First-principles data

| crystal | symmetry | case | functional | remark | relative volume change [%] |
|---|---|---|---|---|---|
| S1 Se1 Zn2 | R3m | at p = 2 GPa | DFT-PBEsol | - | -2.570 |
| PbTi2SnO6 | P4/mmm | at 6 GPa | DFT-PBEsol | - | -2.881 |
| Lu2CoAl8 | P4/mmm | at 3 GPa | DFT-PBEsol | - | -2.880 |
| C1 Cl12 Ga7 | R-3 | at p = 8 GPa | DFT-PBE | - | -15.91 |
| Li2 Na2 Se3 Te1 | P3m1 | at p = 1.5 GPa | DFT-PBE | - | -5.338 |
| Re1 S2 Se2 W1 | P3m1 | at p = 6 GPa | PBE+D3(BJ) | - | -7.769 |
| Ge1 Sc2 Se2 Te2 | R-3m | at p = 1 GPa | PBE+D3(BJ) | - | -3.580 |
| C2 Cu1 In1 O6 | R-3 | at p = 4.5 GPa | DFT-PBEsol | - | -4.166 |
| indium aluminum nitride (In$_2$AlN$_3$) | P-3m1 | at p = 4 GPa | DFT-PBE | - | -2.049 |
| 10H-ZnS | - | at p = 1.5 GPa | DFT-PBE | - | -2.043 |
| Bi3 S2 Sb3 Se4 | P3m1 | at p = 4.5 GPa | r2SCAN+D3(BJ) | - | -8.886 |
| Li2Br3 | R-3c | at 4 GPa | DFT-PBEsol | - | -11.69 |
| Ge2SeTe | R-3m | at 1.5 GPa | DFT-PBE | - | -2.633 |
| Co6 Ge5 Si1 Zr1 | P6mm | at p = 5 GPa | DFT-PBEsol | - | -2.372 |
| aluminum gallium magnesium oxide (AlGaMgO$_4$) | R3m | at p = 9 GPa | DFT-PBEsol | - | -4.414 |
| intermetallic AgCuPdSn | R3m | at p = 9 GPa | DFT-r2SCAN | - | -6.070 |
| lead scandium titanium oxide (PbSc$_2$TiO$_6$) | R32 | at p = 3 GPa | DFT-r2SCAN | - | -2.346 |
| C1 Pt1 Si1 Sn1 | P3m1 | at p = 9 GPa | DFT-PBE | - | -6.803 |
| Cl1 P1 Zr1 | P-4m2 | at p = 1 GPa | DFT-PBEsol | - | -1.133 |
| simple cubic Sb | - | at p = 4.5 GPa | DFT-r2SCAN | doubtful: the k-mesh, or the interpolation on it, may be too coarse | -7.129 |
| BiRu2AsO6 | R3 | at 3 GPa | DFT-PBEsol | - | -2.256 |
| La2CoSnO6 | P4/mmm | at 9 GPa | DFT-PBEsol | - | -4.468 |
| intermetallic MoRu | P-6m2 | at p = 7.5 GPa | DFT-r2SCAN | - | -2.396 |
| titanium telluride (Ti$_5$Te$_4$) | I4/m | at p = 2 GPa | DFT-PBE | - | -2.679 |
| ScGe2InTe5 | P3m1 | at 2 GPa | rev-vdW-DF2 | - | -5.059 |
| Mg1 O6 Sr2 Te1 | P4/mmm | at p = 2 GPa | DFT-r2SCAN | - | -1.692 |
| MgZnSnGeO6 | R3 | at 6 GPa | DFT-PBEsol | - | -3.415 |
| α-quartz SiO2 | P3121 | at 20 GPa | DFT-PBE | - | -25.80 |
| TaVS5 | I4mm | at 4 GPa | DFT-PBEsol | - | -7.313 |
| calcium strontium tin oxide (CaSrSn$_2$O$_6$) | P4/mmm | at p = 12 GPa | DFT-PBEsol | - | -6.273 |
| titanium chromium nitride (TiCrN$_2$) | R-3m | at p = 1.5 GPa | DFT-PBEsol | - | -0.505 |
| PbTiO2Te | I4mm | at 10 GPa | DFT-PBEsol | - | -9.214 |